Ga2MoWO8F2 (space group P-4m2)
functional: r2SCAN meta-GGA
softest optical mode frequency at q = 0 (negative if unstable): -78.92 cm-1

Na4GaBr5 (space group I4/m)
functional: PET-OMat-S (machine-learned potential)
softest optical mode frequency at q = 0 (negative if unstable): 41.13 cm-1

MoAl (space group Pmma)
functional: r2SCAN meta-GGA
softest optical mode frequency at q = 0 (negative if unstable): 25.03 cm-1

TaNb₂Ru₂N₅ (space group P3m1, no. 156)
functional: SevenNet-l3i5 (machine-learned potential)
softest optical mode frequency at q = 0 (negative if unstable): -153.8 cm-1